Computed values

formula, symmetry, functional, mean interband ε2 from 800 to 2500 nm
Y₄SbTe₂S, "P2/m, #10", r²SCAN+rVV10, 16
CaRhBN, "P4/nmm, #129", r2SCAN, 10
Ta3W4, I4/mmm, r2SCAN, 29
Ta₂CrCo₃, "R3̄m, #166", r2SCAN, 53
HfTa₂, "P6₃/mmc, #194", r2SCAN, 46
LaNb₆Sn₅, "R3̄m, #166", r2SCAN, 38
W₃Rh₅, "Amm2, #38", r2SCAN, 61
Mn₃CrTe₄, "P3̄m1, #164", r2SCAN, 7.2
TiVC2, R-3m, r2SCAN, 19
CaIr2P, I41/amd, r2SCAN, 30
Ta₃CSb, "Cmcm, #63", r2SCAN, 43
TaRhIrGa, "I4̄m2, #119", r2SCAN, 28
Sc₂AuGa₂, "P4/mbm, #127", r2SCAN, 30
Ca₄AgSn₃, "P4/mmm, #123", r2SCAN, 30
BaNi₂P₄, "I4/mmm, #139", r2SCAN, 12
SrSc₂In₉, "P4/mmm, #123", r2SCAN, 53
Sc₂Rh₅GeSi₂, "P4/mbm, #127", r2SCAN, 24
La₂GaAl, "Amm2, #38", r2SCAN, 29
CaInGa, "P6₃mc, #186", r2SCAN, 12
Sc6CoBi2, P-62m, r2SCAN, 25
Sc₄Ir₅Zn, "P4/mmm, #123", r2SCAN, 43
Ti2VIn, P4/mmm, r2SCAN, 29
Ta₂NbRh, "Ama2, #40", r2SCAN, 60
SrCuAs₂, "Cmcm, #63", r2SCAN, 8.8